First-principles data

formula; space group; system; method; remark; result; experimental value
TiNbC₂; R3̄m; -; RPBE; -; "near-Fermi-level density of states (DOS, window half-width ≈ 0.2 eV) 0.320 states/eV per atom; average band velocity magnitude at EF 6.088 10⁵ m/s"; -
Zn₃O₄; Fd3̄m; -; r2SCAN; -; near-Fermi-level density of states (DOS, window half-width ≈ 0.4 eV) 0.810 states/eV per atom; -
BeZn₃Se₄; P3m1; -; PBEsol; -; static k value 9.4; -
SnSi7C8; Cm; -; PBE; -; "shortest Si–X distance (X in the first shell) 1.827 Å; longest Si–neighbour distance in the first coordination sphere 1.972 Å"; -
PbSn₃O₄; Cm; at 2 gigapascals; PBEsol; -; mh* (harmonic average over directions) 1.194 m_e; -
GePdO2; Imma; -; PBE; -; "near-Fermi-level density of states (DOS, window half-width ≈ 0.4 eV) 0.168 states/eV per atom; max. Γ phonon freq. (computed cell) 586.3 cm^-1"; -
InGaAlP₃; P3m1; -; PBEsol; -; K0 78 GPa; -
Pt3Se4Te2; C2/m; at 0.5 GPa; LDA; doubtful; near-Fermi-level density of states (DOS, window half-width ≈ 0.2 eV) 0.302 states/eV per atom; -
Li₆NAs; P6̄m2; -; PBEsol; -; "a-axis lattice constant 4.015 Å; cell parameter along the c axis 7.017 Å; D_calc 2.213 g/cm³; mean NN distance 2.194 Å"; -
Sr₂ZrSnO₆; I4/m; under biaxial strain of +2% in the (110) plane, other dimensions fixed; PBE; -; "strain energy per atom 11.66 meV atom⁻¹; half-trace of the in-plane stress tensor (compression negative) 6.271 GPa"; -
SnPt2ReS8; Cm; -; rVV10; -; atomic volume 20.7 A^3/atom; -
ordered InSe₀.₅S₀.₅; P6̄m2; -; PBE+D3(BJ); -; K0 28 GPa; -
ordered AlP₀.₅Sb₀.₅; P4/mmm; -; PBE; -; atomic volume 20.5 A^3/atom; -
YAu₂Si₂; I4/mmm; -; PBEsol; -; near-Fermi-level density of states (DOS, window half-width ≈ 0.2 eV) 0.243 states/eV per atom; -
CaMg₂Bi₂; P3̄m1; under uniaxial strain of +3% in the [0001] direction, other dimensions fixed; PET-MAD-S 1.6 (machine-learned potential); -; "strain energy per atom 5.154 meV atom⁻¹; uniaxial tensile stress (negative in compression) 1.776 GPa"; -
CoNiCu; P3m1; -; PET-OMat-S (machine-learned potential); -; "shear modulus (VRH average) 75.53 GPa; polycrystalline Young's modulus (Hill) 198.4 GPa; stiffness matrix element C11 311.6 GPa; stiffness matrix element C12 129.0 GPa; stiffness matrix element C13 98.28 GPa; stiffness matrix element C33 319.4 GPa"; -
Li4VCO6; C2; -; r2SCAN+rVV10; doubtful; me* 9.20 m_e; -
face-centered cubic W; -; -; SevenNet-0 (machine-learned potential); doubtful: the cell is unstable against strain in DFT; "stiffness matrix element C11 148.4 GPa; stiffness matrix element C12 213.6 GPa; stiffness matrix element C44 -59.47 GPa"; -
Mo3O; P-31c; at 3 GPa; PBEsol; -; atomic volume 12.9 A^3/atom; -
KSn₂PCl₆; P4/mmm; in the unit cell of RbSn₂PCl₆; PBE; -; near-Fermi-level density of states (DOS, window half-width ≈ 0.2 eV) 1.522 states/eV per atom; -
ordered Sn₀.₂₅Si₀.₇₅O₂; C2; under biaxial strain of -3.6% in the (001) plane, other dimensions fixed; PBEsol; -; "mh* (harmonic average over directions) 3.323 m_e; strain energy per atom 5.311 meV atom⁻¹; half-trace of the in-plane stress tensor (compression negative) -1.202 GPa"; -
InAlO₃; R3m; -; MACE-MPA-0+D3(BJ) (machine-learned potential); without LO-TO splitting; highest-frequency Γ mode without LO–TO splitting 710 cm^-1; -
L12 Ni₃Ge; -; -; PBE; -; ΔHf -0.30 eV atom⁻¹; formation enthalpy -117 kJ/mol, or -0.303 eV/atom
AuMnSi; F4̄3m; -; PET-OMat-S (machine-learned potential); without LO-TO splitting; highest-frequency Γ mode without LO–TO splitting 222 cm^-1; -
AgCuMn2O4; P63/mmc; -; r2SCAN; -; magnetization M 1.00 μB per atom; -
NiI2; -; sheet; LDA; -; ionization potential (IP) 5.10 eV; -
ordered PtSe₀.₂₅S₁.₇₅; -; freestanding sheet; GLLB-SC; -; me* 0.85 m_e; -
KSn₂Cl₅; I4/mcm; at 1 gigapascals; PBE; -; change in cell volume -7.021 %; -
Cs₂HgCl₄; P2₁; -; PBEsol; -; me* 0.64 m_e; -
rock-salt TiN; Fm3̄m; under biaxial strain of +1.5% in the (001) plane, other dimensions fixed; LDA; without LO-TO splitting; highest-frequency Γ mode without LO–TO splitting 551 cm^-1; -
LuGaYN₃; Imm2; at 9 gigapascals; PBE; -; "longest Y–neighbour distance in the first coordination sphere 2.387 Å; change in cell volume -4.749 %"; -
TiSiO₄; Cc; -; r2SCAN; -; "D_calc 1.887 g/cm³; mean NN distance 1.649 Å; a-axis lattice constant 9.673 Å; b 5.583 Å; cell parameter along the c axis 9.673 Å; cell angle beta (conventional cell) 109.5 degrees"; -